1. Ag1 Au1 Cd4 Ga2 O8 in No. 5: DFT-r2SCAN (remark: doubtful: the cell and its end members may not have kept one structure) mixing enthalpy with respect to Aem2 AgCd2GaO4 and Aem2 AuCd2GaO4 -0.400 meV/atom